Computed values

With r2SCAN meta-GGA, we obtain for orthorhombic Cu2GeSe3 (space group Imm2, no. 44) (+2.25% uniaxial strain along [010]) a calculated band gap of 0.00 eV. Experiment gives unstrained Cu2GeSe3 (Imm2) a band gap of 0.78 eV (direct).
With TASK, we obtain for hexagonal magnesium molybdenum nitride (MgMoN2) (space group P63/mmc, no. 194) a calculated band gap of 0.89 eV.
With rVV10, we obtain for trigonal In2Sb4N3P3 (space group P3m1, no. 156) a calculated band gap of 0.00 eV.
With r2SCAN+rVV10, we obtain for trigonal Ti3CrC2N2 (space group P3m1, no. 156) a calculated band gap of 0.00 eV.
With GGA-PBEsol, we obtain for tetragonal lithium thallium telluride (LiTlTe2) (space group I-42d, no. 122) a calculated band gap of 0.78 eV.
With DFT-LDA, we obtain for rhombohedral bismuth selenide (Bi3Se4) (space group R-3m, no. 166) (at 1.5 GPa) a calculated band gap of 0.00 eV.
Calculations on monoclinic ruthenium oxide (RuO4) (space group C2/c, no. 15) (-1% biaxial strain in the (001) plane) with HSE06+D3 yield a calculated band gap of 3.85 eV.
With r2SCAN meta-GGA, we obtain for Nb11W (space group Immm) (at 20 GPa) a calculated band gap of 0.00 eV.